Simulation summary

According to DFT (LDA), a Hf-on-Ta substitution (4-fold site) in Ta5B2P (space group Fmmm) (1 in 20) has a DOS near E_F (about ±0.4 eV) of 0.232 states/eV per atom.

According to DFT-r2SCAN, F substituting for O (site 3 of 3) in Li3ScB2O6 (space group P21/c) (1 in 24) has a unit cell dimension a of 4.769 Å, a lattice constant b of 5.955 Å, a c-axis length of 9.442 Å, an avg. dopant–NN distance of 1.461 Å and a relative change in volume per atom of 1.321 %.

According to optB88-vdW, a (10-10) slab of K5LiSb2 (space group R-3m) (5.1 Å film) has a specific surface energy of 0.4 J/m^2.

According to MACE-MPA-0 (machine-learned potential), a neutral O interstitial in Pb2AlTaO6 (space group Fm-3m) (30-atom cell, from the pure elements) has a formation energy of 1.7 eV.